Compound	Symmetry	Theory	Result
Mg<sub>3</sub>ScSn<sub>4</sub>Sr<sub>2</sub>	No. 115	DFT (r2SCAN)	average QTAIM atomic volume of Sr 22.7 Å^3; average QTAIM atomic volume of Sc 15.0 Å^3; average QTAIM atomic volume of Mg 8.2 Å^3; average QTAIM atomic volume of Sn 50.0 Å^3
Mg6Ag3Ga	P21/m	DFT (r2SCAN)	average QTAIM atomic volume of Mg 7.3 Å^3; average QTAIM atomic volume of Ag 35.3 Å^3; average QTAIM atomic volume of Ga 38.2 Å^3
Mo<sub>5</sub>Nb<sub>6</sub>Rh	No. 71	DFT (r2SCAN)	average QTAIM atomic volume of Nb 14.7 Å^3; average QTAIM atomic volume of Mo 18.1 Å^3; average QTAIM atomic volume of Rh 19.7 Å^3
WIr8	I4/mmm	DFT (r2SCAN)	average QTAIM atomic volume of W 11.4 Å^3; average QTAIM atomic volume of Ir 14.7 Å^3
TmCuAs2	P4/nmm	DFT (r2SCAN)	average QTAIM atomic volume of Tm 14.8 Å^3; average QTAIM atomic volume of Cu 12.7 Å^3; average QTAIM atomic volume of As 22.4 Å^3
Au<sub>5</sub>Mg	No. 12	DFT (r2SCAN)	average QTAIM atomic volume of Mg 5.6 Å^3; average QTAIM atomic volume of Au 19.8 Å^3
In<sub>2</sub>La<sub>6</sub>O	No. 225	DFT (r2SCAN)	average QTAIM atomic volume of La 28.3 Å^3; average QTAIM atomic volume of In 43.1 Å^3; average QTAIM atomic volume of O 12.2 Å^3
ordered Sn<sub>0.75</sub>Ge<sub>0.25</sub>O<sub>2</sub>	No. 71	DFT (r2SCAN)	average QTAIM atomic volume of Sn 9.8 Å^3; average QTAIM atomic volume of Ge 6.4 Å^3; average QTAIM atomic volume of O 12.6 Å^3
silver orthovanadate	No. 31	DFT (r2SCAN)	average QTAIM atomic volume of Ag 19.3 Å^3; average QTAIM atomic volume of V 7.5 Å^3; average QTAIM atomic volume of O 13.6 Å^3
Na<sub>4</sub>CmO<sub>4</sub>	No. 12	DFT (r2SCAN)	average QTAIM atomic volume of Na 9.4 Å^3; average Bader volume of Cm 16.1 Å^3; average QTAIM atomic volume of O 19.2 Å^3
Ac<sub>3</sub>LaNa<sub>4</sub>Te<sub>8</sub>	No. 166	r2SCAN+rVV10	average QTAIM atomic volume of Na 10.5 Å^3; average QTAIM atomic volume of La 23.9 Å^3; average QTAIM atomic volume of Ac 27.3 Å^3; average QTAIM atomic volume of Te 53.1 Å^3
ClH<sub>2</sub>I<sub>3</sub>Np<sub>2</sub>	No. 156	r2SCAN+rVV10	average QTAIM atomic volume of Np 20.6 Å^3; average QTAIM atomic volume of H 7.8 Å^3; average QTAIM atomic volume of I 41.3 Å^3; average QTAIM atomic volume of Cl 30.0 Å^3